Computed values

DFT (PBEsol) run on amorphous InGaZnO4 surface with 6.9 OH groups per nm², band of the bend of OH bonded to Ga and In (the 2nd highest in wavenumber of 4 such; one mode per cell) at the reacting site after the step O-H* + WF6 → O-WF5* + HF, 1.2 nm² cell (remark: such values missed their lab check in r2SCAN+rVV10; one small patch, and a learned potential made the glass; the product may have lower forms) finished: harmonic vibrational wavenumber ν̃ = 1015 cm-1
rev-vdW-DF2 run on HCOO on CH2CHCHCH2-precovered Mo(110) (1.8 CH2CHCHCH2/nm²), 1.12 nm² cell (remark: the layer has a lower arrangement that the search missed) finished: q_ads (Bader) = -1.33 e, change in surface work function after adsorption = -0.05 eV, highest harmonic vibrational frequency of the adsorbate = 2992 cm-1
LAK on r2SCAN geometries run on a-InGaZnO (In:Ga:Zn = 2:1:3), metal atom (of those within 4 Å) whose 1s level changes most at interstitial H (charge +1) (remark: such values missed their lab check; a learned potential made the glass; most sites include a lasting rearrangement of the glass) finished: ⁶⁷Zn QCC magnitude (C_Q), avg. of 13 sites where the metal is Zn = 22.7 MHz, 13-site minimum of the magnitude of C_Q = eQV_zz/h for Zn-67 where the atom in question is Zn = 11.2 MHz, 13-site maximum of the magnitude of C_Q = eQV_zz/h for Zn-67 where the atom in question is Zn = 33.7 MHz, 1σ spread in the magnitude of C_Q(⁶⁷Zn) across 13 Zn sites = 7.2 MHz, size of the quadrupole coupling C_Q of ⁶⁷Zn, mean over the 9 sites where it's bonded to 4 O = 22.8 MHz, size of the quadrupole coupling C_Q of ⁶⁷Zn, mean over the 4 sites where it's bonded to 5 O = 22.4 MHz
HSE06 on r2SCAN geometries run on 4H-SiC (P63mc) with Mn on 6.25% of the Si sites (3.0×10²¹ cm⁻³), periodic array of neutral dopants, site beside 4 C (quasi-cubic), at the undoped r2SCAN lattice, site symmetry 3m, no spin-orbit coupling (remark: not checked against measurements; another form is close in energy, and other methods may prefer it) finished: doping-induced shift of the lowest level of the split valence band edge (majority spin) = -0.198 eV, spectral weight w of the lowest-lying sublevel of the majority-spin valence-band edge = 75 %, energy of the second-lowest majority-spin VBM-derived level relative to the undoped VBM = 2.326 eV, 2nd-lowest Ev sublevel spectral weight (majority spin) = 11 %
HISS run on zinc-blende gallium phosphide, Ni at the Ga position, net spin 3 μB at charge 0 and 2 μB at charge -1 (remark: such values missed their lab check) finished: vertical luminescence energy for conduction-band electron capture, initial defect charge 0 = 2.14 eV, vertical defect-to-conduction-band transition energy, initial charge -1 = 2.47 eV, photon energy of vertical emission on hole capture at charge -1, if radiative = 0.07 eV, vertical valence-band-to-defect transition energy, initial charge 0 = 0.40 eV
DFT (PBEsol) run on Ir (Fm-3m), step along [1-12] on the (110) surface, unreconstructed, one layer high, from the vicinal (5 3 -1) surface with terraces 4.4 Å wide (remark: the same calculation in r2SCAN+rVV10 missed its lab check) finished: step energy per repeat unit along the edge = 345 meV, step line energy = 73.4 meV/Å
ωB97M-V//ωB97X-D3(BJ) run on gaseous ScEt3, name: triethylscandium finished: Sc 4s character of the excess-electron orbital in the rearranged anion = 33 %, Sc 3d character of the excess-electron orbital in the rearranged anion = 32 %, C 2p character of the excess-electron orbital in the rearranged anion = 4 %, contribution from outside the free atoms' occupied shells to the added electron's orbital in the rearranged anion = 27 %, ⟨r²⟩^(1/2) of the extra electron's orbital in the rearranged anion = 2.5 Å
DFT (r2SCAN) run on a-InGaZnO (In:Ga:Zn = 1:4:1), O atom (bonded to 2 Ga and 1 Zn; 3.57 Å from the defect) at interstitial H (charge -1; as a hydroxyl; nearest metals In at 2.4 Å, Ga at 2.5 Å, Ga at 2.7 Å, In at 2.8 Å and In at 2.8 Å) (remark: such values missed their lab check; a learned potential made the glass; metals trap two of the electrons, and in HSE06 such forms are almost never as stable as charge +1; includes a lasting rearrangement of the glass) finished: nuclear quadrupole coupling constant C_Q of ¹⁷O = 4.70 MHz, ηQ = 0.88
ωB97M-V//r2SCAN+rVV10 run on CdF2(111), reaction Cd(CO)2* + 2 F* → Cd vacancy + CdF2(CO)2(g) at a top Cd atom (originally bonded to 7 F), 1.50 nm² cell (remark: not checked against measurements; a state may be metastable) finished: energy to desorb the etch product = 2.62 eV
RPBE//rev-vdW-DF2 run on the reaction Ni(CO)4* → Ni(CO)3* + CO* on Si-terminated NiSi2(111) precovered with 5.2 I per nm², 1.15 nm² cell (remark: only an estimate, as no saddle converged; it binds differently on the clean surface) finished: coverage-induced shift of the transition-state energy from its clean-surface value, both relative to the gas phase = 1.42 eV
RPBE//rev-vdW-DF2 run on reaction Ru(CH2CHCH2)2(cod)* → Ru(CH2CHCH2)(cod)* + CH2CHCH2* on Ru(0001) precovered with 1.9 CH2CHCH2 per nm², 1.59 nm² cell, cod: 1,5-cyclooctadiene (remark: the path may rise further; a lower path may have been missed; any barrier to entering the layer is left out; only an estimate, as no saddle converged) finished: transition-state energy referenced to the vapor-phase reactant = 1.46 eV
HISS run on oxygen vacancy near the a-HfO2/a-SiO2 interface (model 2), 2.6 Å into the amorphous HfO2 from interface 1, total charge 0, reaction: the O vacancy + H2 → 2 H on its cations (remark: one path at one site in one model; the products have a lower arrangement; not checked against measurements) finished: final-state energy, EFS, with the bare neutral site and H2 in the gas phase as the energy zero = -1.29 eV
RPBE on rescaled r2SCAN geometries run on hexagonal niobium nitride (P-6m2, hexagonal), F bound to the N vacancy, F next to 6 Nb and 8 N, including the vacancy's formation, F taken from HF with release of H2, removed N referred to the pure element (remark: not checked against measurements) finished: solution energy without ZPE correction = 4.07 eV, solution energy including r2SCAN zero-point energy = 4.03 eV
DFT (r2SCAN) run on amorphous In-Ga-Zn oxide (In:Ga:Zn = 1:3:2), O atom (bonded to 1 In and 2 Zn; 3.95 Å from the defect) at an O vacancy (charge 0; the missing O was bonded to 2 In, 1 Ga and 1 Zn; nearest metals In at 1.8 Å, Zn at 1.9 Å, In at 2.3 Å, Zn at 3.2 Å and Ga at 3.2 Å) (remark: such values missed their lab check; a learned potential made the glass; includes a lasting rearrangement of the glass) finished: nuclear quadrupole coupling constant C_Q of ¹⁷O = 5.65 MHz, ηQ = 0.53
DFT (PBEsol) run on single Zr adatom on the Rh(110) surface (remark: the same calculation in r2SCAN+rVV10 missed its lab check on metal adatoms; one such structure, met by chance) finished: adsorption energy vs. the gas-phase atom in the incorporated or restructured geometry = -9.047 eV
rev-vdW-DF2 run on clean (-111) surface of monoclinic HfO2, ordered monolayer of the carboxylic acid C7HF5O2 (R-COOH → RCOO* + H*, R = pentafluorophenyl, H* on a surface anion), 3.44 molecules per nm², 3 per cell finished: average number of bonds anchoring the adsorbate to the surface = 2 per molecule, bond length ⟨r(O_mol–Hf_surf)⟩ = 2.23 Å
DFT (r2SCAN) run on wurtzite GaN (P63mc), Al on Ga's site next to Cd on Ga's site, charge -1 finished: Bader effective charge of an individual N atom at a distance of 1.2 Å from the defect center = -1.79 e, N Bader charge (mean of 2 atoms, 2.5 Å from defect centre) = -1.81 e, N Bader charge (mean of 2 atoms, 2.7 Å from defect centre) = -1.59 e, Bader effective charge of an individual Ga atom at a distance of 2.7 Å from the defect center = 1.61 e, Bader effective charge of an individual N atom at a distance of 3.3 Å from the defect center = -1.80 e, Bader effective charge of an individual Ga atom at a distance of 3.5 Å from the defect center = 1.61 e
DFT (r2SCAN) run on amorphous In-Ga-O with In:Ga = 1:5, Ga atom (with a share of the trapped electrons; neighbours O at 1.86, 1.95 and 1.97 Å; nearest metal In at 2.62 Å; 1.04 Å from the defect) at an O vacancy (charge 0; the missing O was bonded to 2 In and 2 Ga; nearest metals Ga at 1.0 Å, Ga at 2.2 Å, In at 2.2 Å, In at 2.8 Å and Ga at 3.2 Å) (remark: not checked against measurements; a learned potential made the glass; with the core hole its sign may differ) finished: Ga 1s binding energy shift in the initial-state approximation, relative to the Ga mean in the pristine film = 0.30 eV, Ga 1s binding energy shift in the initial-state approximation, relative to the same atom without the defect = 0.14 eV
hybrid DFT (HSE06) run on BN (F-43m), interstitial Pt (remark: a lower state may be missing; the guest may have taken a host atom's site; not converged with the cell's size; this method missed its lab check on levels) finished: zero-phonon energy for electron capture at a centre of charge +1 = 3.14 eV, dFC (electron capture, initial charge state +1) = 0.58 eV, mean energy of the phonons coupled to electron capture by a center of charge +1 = 128 meV, classical barrier for nonradiative electron capture in the +1 charge state = 2.83 eV, vertical emission energy for radiative electron capture by the +1 state = 2.56 eV, FWHM at 300 K of the luminescence from electron capture by a centre of charge +1 = 0.65 eV
HSE06 ΔSCF on r2SCAN geometries run on alpha-SnO (P4/nmm), K on Sn's site next to interstitial H, charge 0, atom: O with 3 Sn at 2.14 to 2.16 Å and 1 K at 2.60 Å, 2.6 Å from the defect (remark: such values missed their lab check) finished: O 1s BE shift vs. pristine crystal = -0.39 eV
DFT (r2SCAN) run on Y,Ta-codoped polar orthorhombic Hf0.5Zr0.5O2 (Pca2₁) with 6.25% Y and 6.25% Ta on the cation sites, (001) film at 0% biaxial strain, one quasi-random Hf14Zr14Y2Ta2O64 cell, uniform polarization reversal with oxygen crossing the cation planes, through Pbcm (remark: not checked against measurements) finished: switching barrier Eb = 160.0 meV per formula unit, ΔE(reversed − initial), same dopant site occupancy = 0.1 meV per formula unit, half the switched polarization along c = 69.0 μC/cm2
r2SCAN+rVV10 run on vacuum-separated Hf0.5Zr0.5O2 (112) slab containing 8 cation planes and constructed from the tetragonal structure (space group P42/nmc), indexed on a 3.6 × 3.6 × 5.2 Å cell, Hf and Zr in alternate planes, with 1 × (O replaced by NH) on each face per 37 Å² cell (remark: not checked against measurements; it may have no barrier to the lower form; only metastable) finished: unsigned shear surface stress along the cell's 5.06 Å side = 0.01 N/m
DD-PBE0 run on interstitial O2 molecule in a-InZnO with In:Zn = 1:1, Fermi level at the conduction band minimum, against O2 gas (remark: a learned potential made the glass; not checked against measurements, and a related check on crystals missed; without dispersion) finished: standard deviation of the formation energy across sites adjacent to voids in charge state 0 = 0.38 eV
r2SCAN+rVV10 run on Sr/1T-PtSe2 monolayer with one upper-face Se monovacancy (one Sr atom, no substrate), at the transition state for passing through (remark: the spin state depends on the k-mesh) finished: Hirshfeld atomic spin moment, Sr = 0.03 μB, net magnetic moment (spin) = 2 μB